[GGA-PBEsol] IrAuO2 (P63/mmc, no. 194), lattice parameters set to AuAlO2 values: lowest Γ-point phonon frequency excluding acoustic modes (imaginary reported as negative) = 10.44 cm-1
[MACE-MPA-0 (machine-learned potential)] wurtzite ZnTe (P63mc, no. 186), (11-20) biaxial strain, ε∥ = +3%, ε⊥ = 0: lowest Γ-point phonon frequency excluding acoustic modes (imaginary reported as negative) = 46.16 cm-1